Computed values

Compound, Symmetry, Case, Method, Remark, Result
Li7Ti16N24, Cmmm, interstitial H, r²SCAN, -, binding energy of one added H atom 1.52 eV; volume that one added H atom takes up 1.9 Å³; change of the cell's net moment with one H atom added 0.00 μB
Mg4In2N, Cmmm, interstitial hydrogen, r²SCAN, -, binding energy of one added H atom -0.53 eV; volume that one added H atom takes up 2.7 Å³; change of the cell's net moment with one H atom added 0.00 μB
Y4MgAs4Te, I4/mmm, interstitial hydrogen, r²SCAN, in a cell of 20 atoms, binding energy of one added H atom -0.90 eV; volume that one added H atom takes up 2.7 Å³
GdBO3, C2/c, interstitial H, r²SCAN, -, binding energy of one added H atom -2.32 eV; volume that one added H atom takes up 1.1 Å³; change of the cell's net moment with one H atom added 1 μB
Lu3Au3Sb4, I-43d, interstitial H, r²SCAN, -, binding energy of one added H atom -1.35 eV; volume that one added H atom takes up 6.9 Å³; change of the cell's net moment with one H atom added 0.00 μB
Fe2MnSn, P4/mmm, interstitial hydrogen, r²SCAN, -, binding energy of one added H atom 0.32 eV; volume that one added H atom takes up -1.1 Å³; change of the cell's net moment with one H atom added -0.86 μB; net moment lost on adding one H atom 0.86 μB
LaMgB5O10, P21/c, interstitial H, r²SCAN, -, binding energy of one added H atom -2.68 eV; volume that one added H atom takes up 1.3 Å³; change of the cell's net moment with one H atom added 1 μB
Pd2InAl, P4/mmm, interstitial H, r²SCAN, -, binding energy of one added H atom -0.80 eV; volume that one added H atom takes up 5.6 Å³; change of the cell's net moment with one H atom added 0.00 μB
Co5Ga3, Cmmm, interstitial hydrogen, r²SCAN, -, binding energy of one added H atom -0.65 eV; volume that one added H atom takes up 4.0 Å³; change of the cell's net moment with one H atom added 0.72 μB; net moment lost on adding one H atom -0.72 μB
Ti2VN3, Immm, interstitial H, r²SCAN, -, binding energy of one added H atom -2.21 eV; volume that one added H atom takes up 4.2 Å³; change of the cell's net moment with one H atom added 0.56 μB
ordered Hf0.5ZrTi0.5CN, Cmmm, interstitial hydrogen, GGA-PBEsol, -, binding energy of one added H atom -0.96 eV; volume that one added H atom takes up 2.9 Å³; change of the cell's net moment with one H atom added 0.00 μB
Co5Rh6Ge, P-3m1, interstitial hydrogen, r²SCAN, -, binding energy of one added H atom -0.06 eV; volume that one added H atom takes up 2.0 Å³; change of the cell's net moment with one H atom added -0.20 μB; net moment lost on adding one H atom 0.20 μB
MgHf2TiN4, P3121, interstitial H, r²SCAN, -, binding energy of one added H atom -1.81 eV; volume that one added H atom takes up 4.0 Å³; change of the cell's net moment with one H atom added 0.00 μB
Ni6RuZn, I4_1/amd, interstitial hydrogen, r²SCAN, -, binding energy of one added H atom -0.07 eV; volume that one added H atom takes up 2.5 Å³; change of the cell's net moment with one H atom added -0.90 μB; net moment lost on adding one H atom 0.90 μB
La2InGe2, P4/mbm, interstitial hydrogen, r²SCAN, -, binding energy of one added H atom -0.04 eV; volume that one added H atom takes up -1.0 Å³; change of the cell's net moment with one H atom added 0.00 μB
Ca5LaCu16Al7, P4/mmm, interstitial hydrogen, r²SCAN, -, binding energy of one added H atom 1.20 eV; volume that one added H atom takes up -3.1 Å³; change of the cell's net moment with one H atom added -0.91 μB
Li2Y2Ge3, Cmcm, interstitial H, r²SCAN, -, binding energy of one added H atom -0.18 eV; volume that one added H atom takes up 5.0 Å³; change of the cell's net moment with one H atom added 0.00 μB
CaYPt, Pnma, interstitial hydrogen, r²SCAN, -, binding energy of one added H atom 0.49 eV; volume that one added H atom takes up 1.5 Å³; change of the cell's net moment with one H atom added 0.00 μB
rock-salt SnTe, Fm-3m, interstitial H, r²SCAN, may include the filling of a band, binding energy of one added H atom -1.19 eV
ScTaN2, P63/mmc, interstitial H, r²SCAN, -, binding energy of one added H atom -1.53 eV; volume that one added H atom takes up 2.8 Å³
half-Heusler TiCoSb, F-43m, interstitial H, GGA-PBEsol, -, binding energy of one added H atom -1.05 eV; volume that one added H atom takes up 3.1 Å³; change of the cell's net moment with one H atom added 0.00 μB
Ti3NbC4, Cmmm, interstitial hydrogen, r²SCAN, in a cell of 16 atoms, binding energy of one added H atom -1.22 eV; volume that one added H atom takes up 2.6 Å³
MgAu2InSn2, P-4m2, interstitial H, r²SCAN, -, binding energy of one added H atom -0.94 eV; volume that one added H atom takes up 8.1 Å³; change of the cell's net moment with one H atom added 0.00 μB
Mg7MnO8, Fm-3m, interstitial hydrogen, r2SCAN+U, -, binding energy of one added H atom -3.23 eV; volume that one added H atom takes up 3.9 Å³; change of the cell's net moment with one H atom added 1 μB